First-principles data

DFT (r2SCAN) run on Al2CoSc6 (P-62m, No. 189), (11-20) surface plane, terminated by 2 Sc, with CoAl2 beneath and, on the other side, Sc-terminated, with 2 Sc beneath finished: average surface formation energy = 1.29 J m⁻², mean direction-averaged surface stress (tensile positive) = 1.0 N/m
r2SCAN with HSE06 band edges run on BiBaSbO6 (P-31c, No. 163), O vacancy, at the chemical potentials of the host's decomposition phases (remark: further charges may be stable) finished: formation energy with the Fermi level at midgap = 1.64 eV
DFT (r2SCAN) run on Au2Mg3Sc (Pmc21, No. 26), (001) surface plane, terminated by a half-occupied layer of Mg, with Sc beneath and, on the other side, terminated by a half-occupied layer of Mg, with Mg and Au beneath finished: average surface formation energy = 1.06 J m⁻², mean direction-averaged surface stress (tensile positive) = 1.3 N/m
DFT (r2SCAN) run on yttrium orthoborate (YBO3) (Cmcm, No. 63), one boron and one yttrium atom with their lattice sites swapped, charge: 0 (remark: ends as another defect, in which an exchanged atom lies far from the site that it was given) finished: close anti-site pair energy = 6.60 eV
r2SCAN+rVV10 run on RhSr2Ge (R3m, No. 160) finished: heat of formation = -0.56 eV/atom
r2SCAN with HSE06 band edges run on ordered Mg0.5Zn0.5S (Pmc21, No. 26), Zn-site Al, growth conditions giving the lowest defect formation energy finished: E_f(q = +1, E_F = E_VBM) = -2.44 eV, E_f(q = 0, E_F = E_VBM) = 1.39 eV, E_f(q = -1, E_F = E_VBM) = 5.47 eV
DFT (r2SCAN) run on Sn2CaO5 (P-1, No. 2), (001) surface plane, O-terminated, with O and Ca beneath, from the bulk band edges finished: EA = 4.74 eV
r2SCAN+rVV10 with HSE06 band edges run on Nb2Cs5S4Cl9 (Immm, No. 71), Cl-site O, 8l Wyckoff site, x = 0, y = 0.25, z = 0.13 finished: zero-phonon transition energy for electron capture by the q = 0 defect = 1.57 eV, Franck-Condon shift d_FC for capture of an electron by a center of charge 0 = 0.61 eV, average phonon energy ⟨ħω⟩ for electron trapping at a defect of charge 0 = 30 meV, lower bound on the Huang–Rhys factor S for electron capture in charge state 0 = 20.0, classical nonradiative multiphonon (NMP) barrier for electron capture in charge state 0 = 0.38 eV, emission maximum assuming radiative electron capture by a center of charge 0 = 0.96 eV
DFT (r2SCAN) run on Co2MnSi0.75Sn0.25 (Fm-3m, No. 225), random mixed crystal finished: heat of formation = -0.38 eV/atom
r2SCAN with HSE06 band edges run on ZnSr2S3 (Pnma, No. 62), Zn-site Fe finished: emission linewidth at 300 K for electron capture by the +1 charge state = 0.39 eV
DFT (r2SCAN) run on RbZn2HP2O8 (P-1, No. 2), (010) surface plane, O-terminated, with ZnO beneath, from the bulk band edges finished: ionization potential (IP) = 6.82 eV
hybrid DFT (HSE06) run on ferroelectric orthorhombic hafnium(IV) oxide, Hf-site La finished: emission linewidth at 300 K for electron capture by the 0 charge state = 0.81 eV
DFT (r2SCAN) run on spinel Ir2CuS4, (110) surface plane, CuIrS2-terminated, with S beneath finished: workfunction = 5.32 eV
r2SCAN+rVV10 with HSE06 band edges run on ZnMgTeSe (R3m, No. 160), Se-site N finished: charge-state transition level (0/-) referenced to the VBM = 0.11 eV, charge-state transition level (0/-) under the CBM = 2.43 eV
r2SCAN+rVV10 run on C7H14AgF3O3S4Si (P21, No. 4), (001) surface plane, H-terminated, with a half-occupied layer of H, H, C and 2 H beneath, from the bulk band edges finished: EA = 1.15 eV
DFT (r2SCAN) run on MgHfO3 (R-3), (01-12) surface, ending in 2 O over MgHf finished: outward displacement of the outermost O atoms relative to the slab centre = -0.07 Å
DFT (r2SCAN) run on NASICON-type NaHf2As3O12, neutral Na vacancy, Na-rich growth conditions finished: formation energy before relaxation = 6.03 eV
r2SCAN with HSE06 band edges run on aluminium orthovanadate (AlVO4) (P-1, No. 2), Al-site Mg, on the 2i (0.46, 0.38, 0.71) site (remark: further charges may be stable) finished: number of unpaired electrons (q = 0) = 1, number of unpaired electrons (q = -1) = 0.00
RPA+ on HSE06's orbitals run on aluminium nitride (AlN), interstitial La diffusion, wurtzite, +3 charge state (remark: In r2SCAN a form with the displaced host atom further from the guest, or the host further rearranged, lies up to 1.0 eV below the lowest compact form; r2SCAN's value in the smaller cell, where this and the later corrections are taken, differs from the larger cell's by 0.29 eV; this method missed its lab check) finished: hopping barrier within the (0 0 1) plane = 1.74 eV
r2SCAN with HSE06 band edges run on BiAl2S4 (P4/nnc), interstitial H, in the growth that favours it most finished: E_f(q = +1, E_F = E_VBM) = -0.11 eV, E_f(q = 0, E_F = E_VBM) = 2.24 eV, E_f(q = -1, E_F = E_VBM) = 4.33 eV
hybrid DFT (HSE06) run on HfEr2S5 (Pnma, No. 62), Er-on-Hf antisite defect (remark: further charges may be stable; 4f levels left out) finished: charge-state transition level (+/-) referenced to the VBM = 0.05 eV, charge-state transition level (+/-) under the CBM = 2.03 eV
r2SCAN+rVV10 run on Mg2BaSb2 (P-3m1, No. 164), (10-11) surface plane, Mg-terminated, with Sb beneath, from the bulk band edges finished: ionization potential (IP) = 3.86 eV
r2SCAN with HSE06 band edges run on monoclinic zirconium(IV) oxide (P21/c, No. 14), Zr-site Bi, growth conditions giving the lowest defect formation energy (remark: further charges may be stable) finished: formation energy with the Fermi level at midgap = 0.77 eV
r2SCAN with HSE06 band edges run on pseudowollastonite-type barium metagermanate (C2/c, No. 15), Ge-site Al, site multiplicity 4, Wyckoff letter e, coordinates 0 0.83 0.25 finished: number of unpaired electrons (q = +1) = 0.00, number of unpaired electrons (q = 0) = 1, number of unpaired electrons (q = -1) = 0.00